Simulation summary

formula	system	functional	remark	thermochemical threshold at 0 K [eV]
dissociative electron attachment to gas-phase SiCl3(NSi2H6) forming NSi2H6⁻ and SiCl3	-	B2GP-PLYP-D3(BJ)//ωB97X-D3(BJ)	not checked against measurements	2.08
formation of rearranged Zn(OAc)⁻ and neutral Cl by DEA to ZnCl(OAc) in the gas phase	-	r2SCAN-D4//ωB97X-D3(BJ)	not checked against measurements	2.72
Cl⁻ formation from gaseous SeO2Cl by electron-induced ion-pair dissociation, leaving SeO2⁺	-	ωB97M-V//ωB97X-D3(BJ)	not checked against measurements	8.59
the gas-phase dissociative electron attachment e⁻ + ScCl2(NCO) → ScCl(NCO)⁻ + Cl	-	ωB97M-V//ωB97X-D3(BJ)	not checked against measurements	3.52
the gas-phase ion-pair formation e⁻ + YOBr → YO⁺ + Br⁻ + e⁻	-	PBE0-D3(BJ)//ωB97X-D3(BJ)	not checked against measurements	6.94
gas-phase dissociative electron attachment e⁻ + SnCl3(SMe) → SnCl3⁻ + SMe	-	r2SCAN-D4//ωB97X-D3(BJ)	not checked against measurements	-1.40
electron-impact ion-pair formation from gas-phase Ni(C2H4)(CO) producing Ni(C2H4)⁻ and CO⁺	-	ωB97M-V//ωB97X-D3(BJ)	not checked against measurements; the double hybrid and the other functionals disagree	15.89
electron-impact dissociative attachment of WH4 gas forming WH3 and H⁻	-	ωB97M-V//ωB97X-D3(BJ)	not checked against measurements	2.19
gas-phase dissociative electron attachment e⁻ + SiH3(iPr-amd) → SiH3⁻ + iPr-amd	iPr-amd: N,N'-diisopropylacetamidinato	PBE0-D3(BJ)//ωB97X-D3(BJ)	not checked against measurements	2.40
gas-phase dissociative ionization e⁻ + B(SiMe3)Cl2 → BCl2 + SiMe3⁺ + 2 e⁻	-	PBE0-D3(BJ)//ωB97X-D3(BJ)	not checked against measurements	9.93
gas-phase dissociative ionization e⁻ + TiCl2(NEt2) → TiCl(NEt2)⁺ + Cl + 2 e⁻	-	B2GP-PLYP-D3(BJ)//ωB97X-D3(BJ)	not checked against measurements	11.06
gas-phase EI fragmentation pathway GeH3 + e⁻ → GeH2 + H⁺ + 2e⁻	-	B2GP-PLYP-D3(BJ)//ωB97X-D3(BJ)	not checked against measurements	15.98
I⁻ formation from gaseous SeI3 by electron-induced ion-pair dissociation, leaving SeI2⁺	-	r2SCAN-D4//ωB97X-D3(BJ)	not checked against measurements	5.97
the gas-phase dissociative electron attachment e⁻ + n-C3F7I → CF2ICF2 + CF3⁻	parent molecule: heptafluoro-1-iodopropane	B2GP-PLYP-D3(BJ)//ωB97X-D3(BJ)	not checked against measurements	2.06
Br⁻ formation from gaseous WBr5 by electron-induced ion-pair dissociation, leaving WBr4⁺	-	ωB97M-V//ωB97X-D3(BJ)	not checked against measurements	6.58
gas-phase ion-pair formation e⁻ + Rh(hfac)(CO)2 → Rh(hfac)(CO)⁻ + CO⁺ + e⁻	hfac: hexafluoroacetylacetonato	PBE0-D3(BJ)//ωB97X-D3(BJ)	not checked against measurements	13.95
electron-impact dissociative attachment of GeBr3I gas forming GeBr2I and Br⁻	-	ωB97M-V//ωB97X-D3(BJ)	not checked against measurements	-0.31
gas-phase dissociative ionization e⁻ + AlHMeCl → AlMeCl⁺ + H + 2 e⁻	-	PBE0-D3(BJ)//ωB97X-D3(BJ)	not checked against measurements	10.38
the gas-phase dissociative electron attachment e⁻ + SnH2(NMe3) → SnH2⁻ + NMe3	-	CCSD(T)//ωB97X-D3(BJ)	not checked against measurements	-0.08
gas-phase EI fragmentation pathway SnHF2 + e⁻ → SnF2 + H⁺ + 2e⁻	-	r2SCAN-D4//ωB97X-D3(BJ)	not checked against measurements	14.54
gas-phase dissociative ionization e⁻ + Ni(CO)2(py) → Ni(CO)(py)⁺ + CO + 2 e⁻	py: pyridine	PBE0-D3(BJ)//ωB97X-D3(BJ)	not checked against measurements; the double hybrid and the other functionals disagree	7.23
gas-phase dissociative attachment (e + MnCl(CO)3 → CO + MnCl(CO)2⁻)	-	B2GP-PLYP-D3(BJ)//ωB97X-D3(BJ)	not checked against measurements; the double hybrid and the other functionals disagree; a ground state's spin is unsure	0.25
Cl⁺ + Re + 2e⁻ channel in the electron ionization of gas-phase ReCl	-	ωB97M-V//ωB97X-D3(BJ)	not checked against measurements; includes a large, rough spin-orbit shift; a ground state's spin is unsure	16.36
the gas-phase dissociative ionization e⁻ + ZnH(NH2) → Zn(NH2)⁺ + H + 2 e⁻	-	CCSD(T)//ωB97X-D3(BJ)	not checked against measurements	11.44
the gas-phase dissociative ionization e⁻ + AsH2(vinyl) → AsH2 + C2H3⁺ + 2 e⁻	-	CCSD(T)//ωB97X-D3(BJ)	not checked against measurements	11.63
the gas-phase dissociative electron attachment e⁻ + ZnMeI → ZnMe + I⁻	-	PBE0-D3(BJ)//ωB97X-D3(BJ)	not checked against measurements	0.49
gas-phase dissociative ionization e⁻ + ZnMe(nPr) → Zn(nPr) + CH3⁺ + 2 e⁻	-	ωB97M-V//ωB97X-D3(BJ)	not checked against measurements	12.84
electron-impact ion-pair formation from gas-phase Mo(C4H6)(CO) producing Mo(C4H6)⁻ and CO⁺	ligand: butadiene	r2SCAN-D4//ωB97X-D3(BJ)	not checked against measurements; a ground state's spin is unsure	15.47
electron ionization of gaseous SnH(OH)3 with neutral loss of SnH(OH)2 to leave OH⁺ and 2 free electrons	-	r2SCAN-D4//ωB97X-D3(BJ)	not checked against measurements	16.71
the gas-phase dissociative electron attachment e⁻ + SiMe3(tBu) → SiMe3⁻ + tBu	-	r2SCAN-D4//ωB97X-D3(BJ)	not checked against measurements	2.42
gas-phase dissociative attachment (e + MoO2Cl(OH) → OH + MoO2Cl⁻)	-	ωB97M-V//ωB97X-D3(BJ)	not checked against measurements; a ground state's spin is unsure	1.93
gas-phase dissociative ionization e⁻ + Al(OiPr)3 → Al(OiPr)2 + OiPr⁺ (rearranged) + 2 e⁻	-	B2GP-PLYP-D3(BJ)//ωB97X-D3(BJ)	not checked against measurements	10.63